- wurtzite AlN alloyed with Y at 16.7% of cation sites, where Y-containing and Y-free basal cation planes alternate, stress-free conditions, Al<sub>40</sub>Y<sub>8</sub>N<sub>48</sub> computational cell, 48 formula units reversing polarization by the lowest-barrier unconstrained path located: r²SCAN+rVV10 (remark: not checked against measurements) transition-state energy for polarization switching, relative to the initial polar state 71.6 meV per formula unit
- polar orthorhombic (Pca21) HfO<sub>2</sub> with Sr on 3.12% of the cation sites and Ta on 6.25% of the cation sites, unstressed, one Hf<sub>29</sub>Ta<sub>2</sub>SrO<sub>64</sub> SQS, +P to −P along the lowest unconstrained path located, 32 f.u. switched: r²SCAN+rVV10 (remark: not checked against measurements) transition-state energy for polarization switching, relative to the initial polar state 58.5 meV per formula unit
- polar orthorhombic (Pca21) Hf0.5Zr0.5O2 with Gd on 12.5% of the cation sites and compensating vacancies on 3.12% of the O sites, (111) film at +2% biaxial strain, one quasi-random Hf14Zr14Gd4O62 cell, lowest unconstrained path found for polarization reversal in 32 formula units: DFT (r2SCAN) (remark: not checked against measurements; the polar phase is strongly distorted) transition-state energy for polarization switching, relative to the initial polar state 51.9 meV per formula unit
- wurtzite AlN with Zn on 16.7% of the cation sites and Zr on 16.7% of the cation sites, (0001) film at +3% biaxial strain, one quasi-random Al32Zn8Zr8N48 cell, lowest unconstrained path found for polarization reversal in 48 formula units: DFT (PBEsol) (remark: not checked against measurements) transition-state energy for polarization switching, relative to the initial polar state 54.3 meV per formula unit
- polar orthorhombic (Pca21) Hf<sub>0.5</sub>Zr<sub>0.5</sub>O<sub>2</sub> with Y on 12.5% of the cation sites and Mo on 6.25% of the cation sites, unstressed, one Hf<sub>13</sub>Zr<sub>13</sub>Y<sub>4</sub>Mo<sub>2</sub>O<sub>64</sub> SQS, +P to −P along the lowest unconstrained path located, 32 f.u. switched: DFT (PBEsol) (remark: not checked against measurements; the saddle is unconfirmed) transition-state energy for polarization switching, relative to the initial polar state 18.9 meV per formula unit
- Pca2₁ Hf<sub>0.5</sub>Zr<sub>0.5</sub>O<sub>2</sub> with 3.12% Y on cation sites and 1.56% F on anion sites, no applied stress, Zr<sub>16</sub>Hf<sub>15</sub>YO<sub>63</sub>F quasirandom supercell (one configuration), homogeneous reversal via polar-spacer layer interchange: DFT (PBEsol) (remark: not checked against measurements; another path to the same state is lower) transition-state energy for polarization switching, relative to the initial polar state 99.3 meV per formula unit
- polar orthorhombic (Pca21) ZrO<sub>2</sub> with Er on 6.25% of the cation sites and compensating vacancies on 1.56% of the O sites, (111)-oriented film at 0% epitaxial strain, biaxial, one Zr<sub>30</sub>Er<sub>2</sub>O<sub>63</sub> special quasirandom structure, uniform switching through the t-phase: DFT (PBEsol) (remark: not checked against measurements) transition-state energy for polarization switching, relative to the initial polar state 31.5 meV per formula unit, total energy change on polarization reversal with the dopant configuration frozen 11.5 meV per formula unit, ferroelectric polarization P<sub>s</sub> along c, half of the total reversal 2P_s 49.1 μC cm⁻²
- Ca/Zr co-substituted wurtzite GaN with cation-site fractions of 16.7% Ca and 16.7% Zr, (0001) film, biaxial strain ε = +2%, one Ga<sub>32</sub>Ca<sub>8</sub>Zr<sub>8</sub>N<sub>48</sub> quasirandom cell, lowest-lying unconstrained +P to −P path found, 48 f.u.: DFT-LDA (remark: not checked against measurements) transition-state energy for polarization switching, relative to the initial polar state 72.1 meV per formula unit
- polar orthorhombic (Pca21) Hf0.5Zr0.5O2 with Al on 6.25% of the cation sites and compensating vacancies on 1.56% of the O sites, (001) film at +1% biaxial strain, one quasi-random Hf15Zr15Al2O63 cell, uniform polarization reversal with oxygen crossing the cation planes, through Pbcm: DFT-LDA (remark: not checked against measurements) transition-state energy for polarization switching, relative to the initial polar state 144.2 meV per formula unit, total energy change on polarization reversal with the dopant configuration frozen 10.6 meV per formula unit, ferroelectric polarization P<sub>s</sub> along c, half of the total reversal 2P_s 71.6 μC cm⁻²
- Sr/Ti co-substituted wurtzite AlN with cation-site fractions of 4.17% Sr and 4.17% Ti, fully relaxed, one Al<sub>44</sub>Sr<sub>2</sub>Ti<sub>2</sub>N<sub>48</sub> SQS, uniform switching through the layered hexagonal (P6_3/mmc) structure: DFT-LDA (remark: not checked against measurements) transition-state energy for polarization switching, relative to the initial polar state 200.1 meV per formula unit, total energy change on polarization reversal with the dopant configuration frozen 8.3 meV per formula unit, ferroelectric polarization P<sub>s</sub> along c, half of the total reversal 2P_s 131.5 μC cm⁻²
- polar orthorhombic (Pca21) ZrO2 with Se on 1.56% of the anion sites, stress-free, Zr32O63Se cell, uniform polarization reversal through the tetragonal structure: DFT (PBEsol) (remark: not checked against measurements; the tetragonal structure is distorted) transition-state energy for polarization switching, relative to the initial polar state 60.3 meV per formula unit, total energy change on polarization reversal with the dopant configuration frozen 0.0 meV per formula unit, ferroelectric polarization P<sub>s</sub> along c, half of the total reversal 2P_s 56.7 μC cm⁻²
- polar orthorhombic (Pca21) Hf<sub>0.5</sub>Zr<sub>0.5</sub>O<sub>2</sub> with Mg on 6.25% of the cation sites and compensating vacancies on 3.12% of the O sites, (111) film, biaxial strain ε = -2%, one Hf<sub>15</sub>Zr<sub>15</sub>Mg<sub>2</sub>O<sub>62</sub> quasirandom cell, lowest-lying unconstrained +P to −P path found, 32 f.u.: DFT-LDA (remark: not checked against measurements) transition-state energy for polarization switching, relative to the initial polar state 14.8 meV per formula unit
- polar orthorhombic (Pca21) ZrO2 with Ba on 3.12% of the cation sites and Nb on 6.25% of the cation sites, stress-free, one quasi-random Zr29Nb2BaO64 cell, uniform polarization reversal with the polar and spacer layers swapping roles: DFT (PBEsol) (remark: not checked against measurements; the band's highest image may be no saddle) transition-state energy for polarization switching, relative to the initial polar state 34.1 meV per formula unit
- polar orthorhombic (Pca21) Hf<sub>0.5</sub>Zr<sub>0.5</sub>O<sub>2</sub> with Sr on 3.12% of the cation sites and compensating vacancies on 1.56% of the O sites, (111)-oriented film at -1% epitaxial strain, biaxial, one Zr<sub>16</sub>Hf<sub>15</sub>SrO<sub>63</sub> special quasirandom structure, uniform switching through the t-phase: DFT (r2SCAN) (remark: not checked against measurements) transition-state energy for polarization switching, relative to the initial polar state 59.4 meV per formula unit, total energy change on polarization reversal with the dopant configuration frozen 34.3 meV per formula unit, ferroelectric polarization P<sub>s</sub> along c, half of the total reversal 2P_s 49.0 μC cm⁻²
- polar orthorhombic (Pca21) HfO2 with Se on 3.12% of the anion sites, stress-free, Hf32O62Se2 cell, uniform polarization reversal with oxygen crossing the cation planes, through Pbcm: DFT (PBEsol) (remark: not checked against measurements) transition-state energy for polarization switching, relative to the initial polar state 107.5 meV per formula unit, total energy change on polarization reversal with the dopant configuration frozen 0.2 meV per formula unit, ferroelectric polarization P<sub>s</sub> along c, half of the total reversal 2P_s 58.8 μC cm⁻²
- polar orthorhombic (Pca21) ZrO<sub>2</sub> with Al on 6.25% of the cation sites and Ta on 6.25% of the cation sites, (001) film, biaxial strain ε = -2%, one Zr<sub>28</sub>Al<sub>2</sub>Ta<sub>2</sub>O<sub>64</sub> quasirandom cell, lowest-lying unconstrained +P to −P path found, 32 f.u.: DFT (r2SCAN) (remark: not checked against measurements) transition-state energy for polarization switching, relative to the initial polar state 24.8 meV per formula unit
- Mg/Si co-substituted wurtzite AlN with cation-site fractions of 8.33% Mg and 8.33% Si, (0001)-oriented film at -2% epitaxial strain, biaxial, one Al<sub>40</sub>Mg<sub>4</sub>Si<sub>4</sub>N<sub>48</sub> special quasirandom structure, uniform switching through the hexagonal layered (h-BN-type) phase: DFT-LDA (remark: not checked against measurements) transition-state energy for polarization switching, relative to the initial polar state 553.8 meV per formula unit, total energy change on polarization reversal with the dopant configuration frozen 1.9 meV per formula unit, ferroelectric polarization P<sub>s</sub> along c, half of the total reversal 2P_s 146.5 μC cm⁻²
- ferroelectric orthorhombic HfO<sub>2</sub> (space group Pca21) with 1.56% of the anion sites occupied by Se, stress-free conditions, Hf<sub>32</sub>O<sub>63</sub>Se computational cell, 32 formula units reversing polarization by the lowest-barrier unconstrained path located: DFT (PBEsol) (remark: not checked against measurements) transition-state energy for polarization switching, relative to the initial polar state 41.4 meV per formula unit
- polar orthorhombic (Pca21) Hf<sub>0.5</sub>Zr<sub>0.5</sub>O<sub>2</sub> with Ba on 6.25% of the cation sites and W on 6.25% of the cation sites, no applied stress, Hf<sub>14</sub>Zr<sub>14</sub>Ba<sub>2</sub>W<sub>2</sub>O<sub>64</sub> quasirandom supercell (one configuration), homogeneous reversal via polar-spacer layer interchange: DFT-LDA (remark: not checked against measurements) transition-state energy for polarization switching, relative to the initial polar state 24.4 meV per formula unit, total energy change on polarization reversal with the dopant configuration frozen -8.8 meV per formula unit, ferroelectric polarization P<sub>s</sub> along c, half of the total reversal 2P_s 54.2 μC cm⁻²
- polar orthorhombic (Pca21) Hf<sub>0.5</sub>Zr<sub>0.5</sub>O<sub>2</sub> with Ca on 6.25% of the cation sites and compensating vacancies on 3.12% of the O sites, (001) film with ε<sub>xx</sub> = ε<sub>yy</sub> = 0% in the film plane, one Hf<sub>15</sub>Zr<sub>15</sub>Ca<sub>2</sub>O<sub>62</sub> SQS supercell, homogeneous reversal, former spacer layers carrying the polarization afterwards and former polar layers acting as spacers: DFT (PBEsol) (remark: not checked against measurements) transition-state energy for polarization switching, relative to the initial polar state 55.9 meV per formula unit, total energy change on polarization reversal with the dopant configuration frozen 43.8 meV per formula unit, ferroelectric polarization P<sub>s</sub> along c, half of the total reversal 2P_s 45.1 μC cm⁻²
- wurtzite ZnO with Na on 25% of the cation sites and Al on 25% of the cation sites, stress-free, one quasi-random Zn24Na12Al12O48 cell, lowest unconstrained path found for polarization reversal in 48 formula units: HSE06 on r²SCAN+rVV10 geometries (remark: not checked against measurements) transition-state energy for polarization switching, relative to the initial polar state 16.8 meV per formula unit
- Li/Ti co-substituted wurtzite GaN with cation-site fractions of 4.17% Li and 8.33% Ti, fully relaxed, one Ga<sub>42</sub>Ti<sub>4</sub>Li<sub>2</sub>N<sub>48</sub> SQS, uniform switching through the layered hexagonal (P6_3/mmc) structure: DFT (r2SCAN) (remark: not checked against measurements) transition-state energy for polarization switching, relative to the initial polar state 382.5 meV per formula unit, total energy change on polarization reversal with the dopant configuration frozen -5.0 meV per formula unit, ferroelectric polarization P<sub>s</sub> along c, half of the total reversal 2P_s 131.4 μC cm⁻²
- polar orthorhombic (Pca21) Hf0.5Zr0.5O2 with Sc on 6.25% of the cation sites and H on 3.12% of the anion sites, stress-free, one quasi-random Hf15Zr15Sc2O62H2 cell, uniform polarization reversal with oxygen crossing the cation planes, through Pbcm: r²SCAN+rVV10 (remark: not checked against measurements) transition-state energy for polarization switching, relative to the initial polar state 140.6 meV per formula unit, total energy change on polarization reversal with the dopant configuration frozen 1.5 meV per formula unit, ferroelectric polarization P<sub>s</sub> along c, half of the total reversal 2P_s 66.1 μC cm⁻²
- polar orthorhombic (Pca21) ZrO2 with La on 3.12% of the cation sites and H on 1.56% of the anion sites, stress-free, one quasi-random Zr31LaO63H cell, lowest unconstrained path found for polarization reversal in 32 formula units: DFT-LDA (remark: not checked against measurements; its saddle is one of uniform reversal) transition-state energy for polarization switching, relative to the initial polar state 37.2 meV per formula unit
- Hf<sub>0.5</sub>Zr<sub>0.5</sub>O<sub>2</sub> in the polar orthorhombic Pca2_1 phase, (101)-oriented film at +1% epitaxial strain, biaxial, one Hf<sub>16</sub>Zr<sub>16</sub>O<sub>64</sub> special quasirandom structure, uniform switching through the t-phase: DFT (PBEsol) (remark: not checked against measurements) transition-state energy for polarization switching, relative to the initial polar state 53.3 meV per formula unit, ferroelectric polarization P<sub>s</sub> along c, half of the total reversal 2P_s 52.0 μC cm⁻²
- Mg/Ti co-substituted wurtzite Al<sub>0.67</sub>Sc<sub>0.33</sub>N with cation-site fractions of 4.17% Mg and 4.17% Ti, fully relaxed, one Al<sub>28</sub>Sc<sub>16</sub>Ti<sub>2</sub>Mg<sub>2</sub>N<sub>48</sub> SQS, uniform switching through the layered hexagonal (P6_3/mmc) structure: r²SCAN+rVV10 (remark: not checked against measurements) transition-state energy for polarization switching, relative to the initial polar state 53.2 meV per formula unit, total energy change on polarization reversal with the dopant configuration frozen 7.1 meV per formula unit, ferroelectric polarization P<sub>s</sub> along c, half of the total reversal 2P_s 106.8 μC cm⁻²
- polar orthorhombic (Pca21) ZrO2 with La on 9.38% of the cation sites and V on 9.38% of the cation sites, stress-free, one quasi-random Zr26La3V3O64 cell, uniform polarization reversal with the polar and spacer layers swapping roles: HSE06 on r²SCAN+rVV10 geometries (remark: not checked against measurements; the polar phase is strongly distorted) transition-state energy for polarization switching, relative to the initial polar state 28.6 meV per formula unit
- polar orthorhombic (Pca21) ZrO2 with Y on 3.12% of the cation sites and H on 1.56% of the anion sites, stress-free, one quasi-random Zr31YO63H cell, uniform polarization reversal through the tetragonal structure: HSE06 on r²SCAN+rVV10 geometries (remark: not checked against measurements) transition-state energy for polarization switching, relative to the initial polar state 39.1 meV per formula unit
- wurtzite AlN with O on 6.25% of the anion sites and compensating vacancies on 2.08% of the cation sites, (0001) film at -2% biaxial strain, Al47N45O3 cell, uniform polarization reversal through the layered hexagonal structure: DFT (PBEsol) (remark: not checked against measurements) transition-state energy for polarization switching, relative to the initial polar state 523.3 meV per formula unit, total energy change on polarization reversal with the dopant configuration frozen 0.0 meV per formula unit
- Mg/Zr co-substituted wurtzite AlN with cation-site fractions of 8.33% Mg and 8.33% Zr, (0001)-oriented film at +1% epitaxial strain, biaxial, one Al<sub>40</sub>Mg<sub>4</sub>Zr<sub>4</sub>N<sub>48</sub> special quasirandom structure, uniform switching through the hexagonal layered (h-BN-type) phase: r²SCAN+rVV10 (remark: not checked against measurements) transition-state energy for polarization switching, relative to the initial polar state 256.7 meV per formula unit, total energy change on polarization reversal with the dopant configuration frozen 2.0 meV per formula unit, ferroelectric polarization P<sub>s</sub> along c, half of the total reversal 2P_s 118.3 μC cm⁻²
- polar orthorhombic (Pca21) Hf<sub>0.5</sub>Zr<sub>0.5</sub>O<sub>2</sub> with Ba on 6.25% of the cation sites and compensating vacancies on 3.12% of the O sites, (111) thin film, in-plane biaxial strain +2%, one Hf<sub>15</sub>Zr<sub>15</sub>Ba<sub>2</sub>O<sub>62</sub> quasirandom supercell, homogeneous ferroelectric switching along the Pbcm path in which O²⁻ penetrates the cation planes: DFT (r2SCAN) (remark: not checked against measurements; the polar phase is strongly distorted) transition-state energy for polarization switching, relative to the initial polar state 147.6 meV per formula unit, total energy change on polarization reversal with the dopant configuration frozen 7.7 meV per formula unit, ferroelectric polarization P<sub>s</sub> along c, half of the total reversal 2P_s 72.7 μC cm⁻²
- polar orthorhombic (Pca21) HfO2 with Ba on 3.12% of the cation sites and Ta on 6.25% of the cation sites, stress-free, one quasi-random Hf29Ta2BaO64 cell, uniform polarization reversal with oxygen crossing the cation planes, through Pbcm: HSE06 on r²SCAN+rVV10 geometries (remark: not checked against measurements) transition-state energy for polarization switching, relative to the initial polar state 174.1 meV per formula unit